Calculated properties

crystal  system  functional  remark  shortest Si–N bond length [Å]  Si-N bond length (max) [Å]  Si–N bond length to the adsorbate [Å]
bare β-Si3N4(0001)  surface Si atom (bonded to 3 N, and to N of the adsorbate; 0.3 Å below the adsorbate-free surface's top heavy atom) beside reacted SiMe3(NMe2) (split into C4H11NSi (on N and Si), H (on N) and CH3 (on Si)), coverage 0.67 per nm²  r2SCAN+rVV10  the surface is metastable, as it has a lower form; other products may be lower  1.68  1.74  1.84